First-principles data

GeSb2Se2Te2, 2D form, -0.75% biaxial strain in its plane; TPSS (remark: doubtful); CBM depth below vacuum: 5.10 eV
Ta2Si3C5 [I-4m2], +1.6% biaxial strain in the (001) plane, other dimensions held; PBEsol; average nearest-neighbor distance: 1.967 Å; shortest Ta–neighbor distance in the first coordination shell: 2.076 Å; longest Ta–neighbour distance in the first coordination sphere: 2.089 Å
Al2NP [P3m1], +2% biaxial strain in the (0001) plane, other dimensions held; HSE06; computed electronic band gap: 0.32 eV
Cr3MnSi4 [R3], -0.8% biaxial strain in the (0001) plane; LDA (remark: doubtful); net magnetization: 0.08 μB/atom
GaSBr, sheet; PBEsol; mh* (harmonic average over directions): 0.432 m₀
GaBNAs [R3m], at 2 GPa; PBEsol; V/N: 12.7 Å^3/atom
Y3In4AlN8 [C222], +1.5% uniaxial strain along [100]; PBEsol; total energy per atom referenced to zero strain: 1.955 meV per atom; σ (uniaxial, tension positive): 3.367 GPa
TaMnFe4 [P-6m2]; r2SCAN; density of states within about 0.4 eV of the Fermi energy: 0.503 states/eV per atom; spin polarization near the Fermi level: 5.50 %; maximum local spin moment: 3.504 μB
Pd2AuAg [C2/m], at 10 GPa; PBE; density of states at the Fermi energy: 0.538 states/eV per atom; mean Fermi speed: 5.604 10⁵ m/s
MnS [R-3m], -0.75% biaxial strain in the (0001) plane; PBE; net magnetization: 0.00 μB/atom
Laves phase RbBi2; r2SCAN (remark: doubtful: the k-mesh, or the interpolation on it, may be too coarse); density of states within about 0.2 eV of the Fermi energy: 0.637 states/eV per atom
MoAg [Cmmm]; PET-OMAD-S (machine-learned potential) (remark: without LO-TO splitting); highest phonon wavenumber at q = 0 (without LO–TO splitting): 211 cm-1
YGa2AlN4 [P3m1]; HSE06@PBE; computed Eg (direct): 3.259 eV
Au7Cu [C2/m], +2% biaxial strain in the (100) plane; EAM (force field); total energy per atom referenced to zero strain: 5.297 meV per atom; direction-averaged in-plane stress σip (positive for tension): 2.730 GPa
MnGe3Te4 [Cmmm]; PBE; net magnetization: 0.62 μB/atom
NbCo2Ni [P4/mmm]; WC; V/N: 11.8 Å^3/atom